Within LAK ΔSCF on r2SCAN geometries, a Zn atom (neighbours O at 1.93, 1.97, 2.07 and 2.13 Å; nearest metal Ga at 2.91 Å) in melt-quenched amorphous InGaZnO₄ (quench rate 3 K/ps) (no defects, quench #1) (remark: not checked against measurements; a learned potential made the glass) is found to have a ΔBE(Zn 2p) relative to the Zn mean in the defect-free film of 0.33 eV.
Within r2SCAN ΔSCF, a Zn atom (with a share of the trapped electrons; neighbours O at 1.94, 2.06 and 2.33 Å; nearest metal Zn at 2.44 Å; 2.71 Å from the defect) at interstitial H (charge -1; as a hydroxyl; nearest metals Zn at 2.2 Å, Zn at 2.4 Å, Zn at 2.4 Å, In at 2.6 Å and Zn at 2.7 Å) in a-In-Zn-O (cation ratio In:Zn = 1:3) (remark: not checked against measurements; a learned potential made the glass; it may ionize in a larger cell; metals trap two of the electrons, and in HSE06 such forms are almost never as stable as charge +1; includes a lasting rearrangement of the glass; without the cell's charged background, about 0.2 eV higher per unit of positive charge) is found to have a ΔBE(Zn 2p) relative to the Zn mean in the defect-free film of 0.12 eV.
A Zn atom (neighbours O at 1.91, 1.99, 1.99 and 2.03 Å; nearest metal Zn at 2.78 Å; 2.46 Å from the defect) at interstitial H (charge +1; as a hydroxyl; nearest metals Zn at 2.5 Å, Zn at 2.5 Å, Zn at 2.5 Å, Zn at 2.9 Å and Ga at 2.9 Å) in amorphous Ga-Zn oxide (Ga:Zn = 1:2) was studied in LAK ΔSCF on r2SCAN geometries (remark: not checked against measurements; a learned potential made the glass; without the cell's charged background, about 0.2 eV higher per unit of positive charge), where its ΔBE(Zn 2p) relative to the Zn mean in the defect-free film equals 0.81 eV.
Within HSE06 ΔSCF on r2SCAN geometries, a Zn atom (neighbours O at 1.92, 1.99, 2.06 and 2.16 Å; nearest metal Ga at 2.88 Å; 2.24 Å from the defect) at an O vacancy (charge +2; the missing O was bonded to 1 Ga and 3 Zn; nearest metals Zn at 2.2 Å, Zn at 2.4 Å, Ga at 2.4 Å, Zn at 2.6 Å and Ga at 3.1 Å) in non-crystalline In–Ga–Zn oxide with [In]:[Ga]:[Zn] = 1:1:4 (remark: not checked against measurements; a learned potential made the glass; without the cell's charged background, about 0.2 eV higher per unit of positive charge) is found to have a ΔBE(Zn 2p) relative to the Zn mean in the defect-free film of 0.74 eV.
A Zn atom (neighbours O at 1.89, 1.94, 1.97 and 2.03 Å; nearest metal Zn at 2.88 Å) in non-crystalline In–Ga–Zn oxide with [In]:[Ga]:[Zn] = 4:1:1 (no defects, quench #2) was studied in LAK ΔSCF on r2SCAN geometries (remark: not checked against measurements; a learned potential made the glass), where its ΔBE(Zn 2p) relative to the Zn mean in the defect-free film equals -0.35 eV.
Within LAK ΔSCF on r2SCAN geometries, a Zn atom (neighbours O at 1.92, 1.97, 1.98 and 2.06 Å; nearest metal Zn at 2.86 Å) in amorphous In-Ga-Zn oxide (In:Ga:Zn = 1:1:2) (defect-free, quenched sample 3) (remark: not checked against measurements; a learned potential made the glass) is found to have a ΔBE(Zn 2p) relative to the Zn mean in the defect-free film of -0.28 eV.
A Zn atom (neighbours O at 1.89, 1.90, 1.95 and 1.98 Å; nearest metal Zn at 2.70 Å; 2.35 Å from the defect) at an O vacancy (charge +2; the missing O was bonded to 2 In and 1 Zn; nearest metals In at 2.2 Å, Zn at 2.4 Å, In at 2.4 Å, In at 3.1 Å and Zn at 3.2 Å) in non-crystalline In–Ga–Zn oxide with [In]:[Ga]:[Zn] = 2:1:1 was studied in r2SCAN ΔSCF (remark: not checked against measurements; a learned potential made the glass; without the cell's charged background, about 0.2 eV higher per unit of positive charge), where its ΔBE(Zn 2p) relative to the Zn mean in the defect-free film equals 0.13 eV.
Within r2SCAN ΔSCF, a Zn atom (neighbours O at 1.91, 1.98, 1.98 and 2.00 Å; nearest metal Zn at 2.80 Å) in non-crystalline In–Ga–Zn oxide with [In]:[Ga]:[Zn] = 4:2:3 (no defects, quench #4) (remark: not checked against measurements; a learned potential made the glass) is found to have a ΔBE(Zn 2p) relative to the Zn mean in the defect-free film of 0.28 eV.
Within r2SCAN ΔSCF, a Zn atom (neighbours O at 1.96, 2.00 and 2.00 Å; H at 1.64 Å; nearest metal Zn at 2.89 Å; 1.64 Å from the defect) at an O vacancy holding two H (charge 0; as two H on metals; the missing O was bonded to 1 Ga and 3 Zn; nearest metals Zn at 1.7 Å, Zn at 1.9 Å, Zn at 1.9 Å, Ga at 2.4 Å and In at 3.5 Å) in non-crystalline In–Ga–Zn oxide with [In]:[Ga]:[Zn] = 1:2:1 (remark: not checked against measurements; a learned potential made the glass; includes a lasting rearrangement of the glass) is found to have a ΔBE(Zn 2p) relative to the Zn mean in the defect-free film of 0.49 eV.
Within r2SCAN ΔSCF, a defect pair of N incorporated on the O sublattice and a H interstitial (N_O–Hᵢ) in ZnO (charge 0, atom: Zn with 3 O at 1.98 to 1.99 Å and 1 N at 2.02 Å, 2.0 Å from the defect) (remark: such values missed their lab check, which had only other elements) is found to have a Zn 2p core-level shift (CLS) referenced to the ideal bulk crystal of 0.24 eV, an initial-state component of the zinc 2p XPS chemical shift, referenced to the defect-free host of 0.25 eV and a final-state contribution to the Zn 2p core-level shift relative to the perfect crystal of -0.01 eV.
A Zn atom (with a share of the trapped electrons; neighbours O at 1.91, 2.00 and 2.04 Å; nearest metal In at 2.65 Å; 2.9 Å from the defect) at interstitial H (charge -1; as a hydroxyl; nearest metals Zn at 2.5 Å, In at 2.6 Å, In at 2.6 Å, Ga at 2.7 Å and Zn at 2.9 Å) in non-crystalline In–Ga–Zn oxide with [In]:[Ga]:[Zn] = 5:1:6 was studied in HSE06 ΔSCF on r2SCAN geometries (remark: not checked against measurements; a learned potential made the glass; it may ionize in a larger cell; metals trap two of the electrons, and in HSE06 such forms are almost never as stable as charge +1; without the cell's charged background, about 0.2 eV higher per unit of positive charge), where its ΔBE(Zn 2p) relative to the Zn mean in the defect-free film equals -0.59 eV.
A Zn atom (with a share of the trapped electrons; neighbours O at 1.95, 2.00 and 2.02 Å; nearest metal Zn at 2.62 Å; 1.8 Å from the defect) at an O vacancy (charge 0; the missing O was bonded to 4 Zn; nearest metals Zn at 1.6 Å, Zn at 1.7 Å, Zn at 1.8 Å, Zn at 1.9 Å and Zn at 2.7 Å) in non-crystalline In–Ga–Zn oxide with [In]:[Ga]:[Zn] = 1:3:6 was studied in HSE06 ΔSCF on r2SCAN geometries (remark: not checked against measurements; a learned potential made the glass), where its ΔBE(Zn 2p) relative to the Zn mean in the defect-free film equals 0.33 eV.
A Zn atom (neighbours O at 1.92, 1.93, 1.93 and 1.99 Å; nearest metal Zn at 3.12 Å; 2.47 Å from the defect) at interstitial H (charge +1; as a hydroxyl; nearest metals Zn at 2.5 Å, Zn at 2.5 Å, Zn at 2.5 Å, Zn at 2.6 Å and Zn at 2.7 Å) in a-In-Zn-O (cation ratio In:Zn = 1:5) was studied in HSE06 ΔSCF on r2SCAN geometries (remark: not checked against measurements; a learned potential made the glass; without the cell's charged background, about 0.2 eV higher per unit of positive charge), where its ΔBE(Zn 2p) relative to the Zn mean in the defect-free film equals -0.05 eV.